PBE+SOC run on hexagonal YRu3SnSi (P-6m2), biaxially strained by +3.6% in the (0001) plane (remark: doubtful) finished: electronic density of states near the Fermi level (within about 0.2 eV) = 1.083 states/eV per atom
PET-MAD-S 1.6 (machine-learned potential) run on TaNb2CN2 (C2) finished: lowest zone-centre optic mode frequency (negative when imaginary) = 215.9 1/cm
PBE+D3(BJ) run on trigonal Mo2Re2S7Se (P3m1) finished: formation energy from the elements = -0.7 eV/atom
DFT (PBEsol) run on hexagonal Eu6AgIn (P-6m2) finished: net magnetic moment μ = 5.6 Bohr magnetons per atom
DFT (PBEsol) run on CaMg4Nd (R3m) (remark: doubtful) finished: electronic density of states near the Fermi level (within about 0.4 eV) = 2.194 states/eV per atom
DFT (LDA) run on Ge2SeTe (Pmn21), +2.25% shear strain between [001] and [010] finished: CBM effective mass = 0.31 m_0
WC run on GeBiSbTe4, 2D slab, ε_biax = -2% in plane finished: strain energy Es = 6.784 meV atom⁻¹, average in-plane stress (tensile positive) = -2.425 N/m
DFT (PBEsol) run on Ca3PbSe (Pm-3m), at 1 GPa (remark: doubtful: differences from other cells or methods may come from unequal k-meshes, smearings or other settings) finished: longitudinal sound speed in the polycrystalline material = 4.068 km/s, S-wave velocity of the polycrystalline material = 2.361 km/s, θD from the mean sound velocity = 247.9 K